{"formula": "a free-standing (011) film of 6 cation layers cut from polar orthorhombic (Pca21) HfO2", "case": "polar axis c, with 3 H2O taken up on each face and 1 × (H⁺ taken off on the positive face and H⁺ added on the negative face) per 37 Å² cell", "xc": "PBEsol on r²SCAN+rVV10 geometries", "remark": "not checked against measurements; some molecules are loosely bound and turn easily; sensitive to the arrangement of H", "vacuum level at the polarization's positive face minus that at its negative face [eV]": -0.26}
{"formula": "free-standing ZrO2 slab (parent phase: polar orthorhombic Pca21, orientation: (011), cation layers: 12)", "case": "polar c axis, 38 Å² surface cell with 3 H2O adsorbed per face and 1 H⁺ moved from the P+ face to the P− face", "xc": "PBEsol on r²SCAN+rVV10 geometries", "remark": "not checked against measurements; sensitive to the arrangement of H", "vacuum level at the polarization's positive face minus that at its negative face [eV]": 0.41}
{"formula": "free-standing Hf0.5Zr0.5O2 slab (parent phase: polar orthorhombic Pca21, orientation: (011), cation layers: 8)", "case": "polar axis c, Hf and Zr in alternate planes, with 1 × (O²⁻ added on the positive face and O²⁻ taken off on the negative face) per 37 Å² cell", "xc": "LDA on r²SCAN+rVV10 geometries", "remark": "not checked against measurements; it may have no barrier to the lower form; only metastable", "vacuum level at the polarization's positive face minus that at its negative face [eV]": 1.33}
{"formula": "a free-standing (0001) film of 2 cation layers cut from wurtzite (P63mc) AlN", "case": "2×2 cell, with 3 × (OH⁻ added on the positive face and H⁺ added on the negative face) per 33 Å² cell, faces named by its polarization as cut", "xc": "r²SCAN on r²SCAN+rVV10 geometries", "remark": "not checked against measurements; the film left that phase as it relaxed, and what it became depends on the search; the phase may yet survive in DFT; sensitive to the arrangement of H", "vacuum level at the polarization's positive face minus that at its negative face [eV]": 0.60}